First-principles data

SnAg2Au [P4/mmm] by PET-OMat-S (machine-learned potential) -> shear modulus (Hill average) 11.21 GPa, Young's modulus (Hill average) 32.10 GPa, elastic constant C11 94.30 GPa, elastic constant C12 81.42 GPa, elastic constant C13 65.18 GPa, elastic constant C33 97.92 GPa
Au2Cu3 [R-3m] by LAK -> formation energy 0.04 eV/atom
Ga3Rh6Zr2Hf [Immm], at 2.5 GPa by optB88-vdW -> density of states within about 0.4 eV of the Fermi level 0.309 states/eV per atom
InScRbCsO4 [P2/m] by DD-RSH-CAM -> computed band gap 5.57 eV
IrGe2 [Fm-3m] by r2SCAN -> electron-phonon coupling constant λ 0.815, electrons' mean free path at 300 K 5.374 nm
Al2ScSi [I4/mmm] by HISS+SOC (remark: without LO-TO splitting) -> highest zone-center phonon 366 cm-1
NaPSe2 [R-3m] by rMGGAC -> electron effective mass 0.20 m_e
V2CGe [R3m] by SevenNet-0 (machine-learned potential) -> volume 12.0 Å³/atom
HfPdGa [P-6m2] by PBEsol (remark: doubtful) -> mean Fermi velocity 4.665 10⁵ m/s
Zn2NaCsP2 [P-3m1] by PBEsol -> bulk modulus 42 GPa
PdNiCuGa [I-4m2] by PBEsol (remark: without LO-TO splitting) -> highest zone-center phonon 247 cm-1
stannite Cu2CdSnS4 [I-42m] by PBEsol+D3(BJ) (remark: without LO-TO splitting) -> highest zone-center phonon 360 cm-1